{"compound": "gas-phase dissociation BMe2(NMe3) → BMe(NMe3) + CH3", "method": "r2SCAN-D4//ωB97X-D3(BJ)", "remark": "not checked against measurements", "bond dissociation energy at 0 K [eV]": 3.79}
{"compound": "gas-phase dissociation SiH(NMe2)2 → Si(NMe2)2 + H", "method": "PBE0-D3(BJ)//ωB97X-D3(BJ)", "remark": "not checked against measurements", "bond dissociation energy at 0 K [eV]": 1.93}
{"compound": "gas-phase dissociation Ir(hfac)(CO) → Ir(CO) + hfac", "system": "hfac: hexafluoroacetylacetonato", "method": "PBE0-D3(BJ)//ωB97X-D3(BJ)", "remark": "not checked against measurements", "bond dissociation energy at 0 K [eV]": 3.75}
{"compound": "bond scission in a free TaCl5(NH3) molecule to form TaCl5 and NH3", "method": "PBE0-D3(BJ)//ωB97X-D3(BJ)", "remark": "not checked against measurements", "bond dissociation energy at 0 K [eV]": 1.19}
{"compound": "gas-phase dissociation ZrEtCl2 → ZrEtCl + Cl", "method": "B2GP-PLYP-D3(BJ)//ωB97X-D3(BJ)", "remark": "not checked against measurements; a ground state's spin is unsure", "bond dissociation energy at 0 K [eV]": 5.42}
{"compound": "the gas-phase dissociation SiCl(OH) → SiCl + OH", "method": "CCSD(T)//ωB97X-D3(BJ)", "remark": "not checked against measurements", "bond dissociation energy at 0 K [eV]": 5.30}
{"compound": "gas-phase dissociation SiMe(NEt2) → Si(NEt2) + CH3", "method": "PBE0-D3(BJ)//ωB97X-D3(BJ)", "remark": "not checked against measurements", "bond dissociation energy at 0 K [eV]": 2.97}
{"compound": "the gas-phase dissociation MoCp2Br2 → MoCpBr2 + Cp", "method": "B2GP-PLYP-D3(BJ)//ωB97X-D3(BJ)", "remark": "not checked against measurements", "bond dissociation energy at 0 K [eV]": 3.25}
{"compound": "the gas-phase dissociation Mo(CO)3(PH3) → Mo(CO)3 + PH3", "method": "ωB97M-V//ωB97X-D3(BJ)", "remark": "not checked against measurements", "bond dissociation energy at 0 K [eV]": 1.21}
{"compound": "gas-phase dissociation GeMe2(NH2)2 → GeMe(NH2)2 + CH3", "method": "B2GP-PLYP-D3(BJ)//ωB97X-D3(BJ)", "remark": "not checked against measurements", "bond dissociation energy at 0 K [eV]": 3.29}
{"compound": "gas-phase dissociation GaMe2(GeH3) → GaMe2 + GeH3", "method": "r2SCAN-D4//ωB97X-D3(BJ)", "remark": "not checked against measurements", "bond dissociation energy at 0 K [eV]": 2.77}
{"compound": "gas-phase dissociation Si(iBu)F3 → SiF3 + iBu", "method": "PBE0-D3(BJ)//ωB97X-D3(BJ)", "remark": "not checked against measurements", "bond dissociation energy at 0 K [eV]": 4.06}
{"compound": "the gas-phase dissociation GeEtCl2 → GeEtCl + Cl", "method": "r2SCAN-D4//ωB97X-D3(BJ)", "remark": "not checked against measurements", "bond dissociation energy at 0 K [eV]": 2.91}
{"compound": "gas-phase dissociation AsMe2(NHMe) → AsMe2 + NHMe", "method": "PBE0-D3(BJ)//ωB97X-D3(BJ)", "remark": "not checked against measurements", "bond dissociation energy at 0 K [eV]": 2.55}
{"compound": "gas-phase dissociation SiMe(NC4H8) → SiMe + NC4H8", "system": "ligand: pyrrolidino", "method": "PBE0-D3(BJ)//ωB97X-D3(BJ)", "remark": "not checked against measurements", "bond dissociation energy at 0 K [eV]": 3.83}
{"compound": "splitting of a free SnHF molecule into neutral SnH and F fragments", "method": "ωB97M-V//ωB97X-D3(BJ)", "remark": "not checked against measurements", "bond dissociation energy at 0 K [eV]": 4.92}
{"compound": "gas-phase dissociation TaCl4(NEtMe) → TaCl3(NEtMe) + Cl", "method": "ωB97M-V//ωB97X-D3(BJ)", "remark": "not checked against measurements", "bond dissociation energy at 0 K [eV]": 3.71}
{"compound": "gas-phase dissociation AlPhCl → AlPh + Cl", "method": "B2GP-PLYP-D3(BJ)//ωB97X-D3(BJ)", "remark": "not checked against measurements", "bond dissociation energy at 0 K [eV]": 3.60}
{"compound": "gas-phase dissociation TiCl(OMe)2 → Ti(OMe)2 + Cl", "method": "B2GP-PLYP-D3(BJ)//ωB97X-D3(BJ)", "remark": "not checked against measurements", "bond dissociation energy at 0 K [eV]": 4.90}
{"compound": "the gas-phase dissociation TiPhCl3 → TiPhCl2 + Cl", "method": "r2SCAN-D4//ωB97X-D3(BJ)", "remark": "not checked against measurements", "bond dissociation energy at 0 K [eV]": 4.45}
{"compound": "splitting of a free (COF)2 molecule into neutral CFCFO and O fragments", "system": "parent molecule: oxalyl fluoride", "method": "B2GP-PLYP-D3(BJ)//ωB97X-D3(BJ)", "remark": "not checked against measurements; a ground state's spin is unsure", "bond dissociation energy at 0 K [eV]": 7.70}
{"compound": "splitting of a free MgI2 molecule into neutral MgI and I fragments", "method": "PBE0-D3(BJ)//ωB97X-D3(BJ)", "remark": "not checked against measurements", "bond dissociation energy at 0 K [eV]": 3.31}
{"compound": "gas-phase dissociation GeMeCl3 → GeMeCl2 + Cl", "method": "PBE0-D3(BJ)//ωB97X-D3(BJ)", "remark": "not checked against measurements", "bond dissociation energy at 0 K [eV]": 3.97}
{"compound": "the gas-phase dissociation SbFBr2 → SbBr2 + F", "method": "ωB97M-V//ωB97X-D3(BJ)", "remark": "not checked against measurements", "bond dissociation energy at 0 K [eV]": 4.50}